Calculated properties

Q: What does r2SCANh give for Ga6AsP5 (space group C222)?
A: The computed lowest direct bandgap is 2.269 eV.

Q: What does r2SCAN+rVV10 give for Sn3Sr4O10 (space group I4/mmm, No. 139) ((100) in-plane biaxial strain of +0.8%)?
A: The computed lowest direct bandgap is 2.953 eV.

Task: estimate the sX-LDA result for Na2AgTl3S6 (space group C2/m) (+0.75% biaxial strain in the (001) plane).
Answer: computed lowest direct bandgap 0.910 eV

Q: What does mBJ give for CaB4O7 (space group Cmcm, No. 63) ((001) in-plane biaxial strain of +2.4%)?
A: The computed lowest direct bandgap is 8.181 eV.

Q: What does HSE06 give for CdCu2SiO2Te2 (space group C2, No. 5)?
A: The computed lowest direct bandgap is 1.661 eV and the median of the energy distribution of optical transitions is 5.112 eV.

Q: What does DD-r2SCANH+SOC give for SrBaSTe (space group R3m, No. 160)?
A: The computed lowest direct bandgap is 3.402 eV.

Task: estimate the DD-RSH-CAM result for BiTiBaNaO6 (space group F-43m, No. 216) ((001) in-plane biaxial strain of +1%).
Answer: computed lowest direct bandgap 3.017 eV

Q: What does PBEsol give for VTaCu6Te8 (space group P-4m2, No. 115)?
A: The computed lowest direct bandgap is 0.752 eV.